Simulation summary

| Crystal | System | Functional | Remark | Result |
|---|---|---|---|---|
| the reaction Ni(CO)4* → Ni(CO)3* + CO* on Al/Ni-terminated NiAl(110) precovered with 12.8 Al per nm² | 0.94 nm² cell | rev-vdW-DF2 | the saddle has no imaginary mode on a rigid slab; the surface itself rearranges | length of the breaking Ni-C bond in the transition state 2.85 angstrom; ZPE correction to Ea,fwd -0.01 eV |
| reaction Ni(CH2CHCH2)(Cp)* → Ni(CH2CHCH2)* + (Cp)* on Ni/Si-terminated NiSi(111) | - | rev-vdW-DF2 | DFT didn't follow the whole path | length of the breaking Ni-C bond in the transition state 2.12 angstrom; rigid-slab imaginary frequency at the first-order saddle point, given as a positive number 106 1/cm; net adsorbate charge at the transition state from Bader analysis -0.63 e; ZPE correction to Ea,fwd -0.05 eV |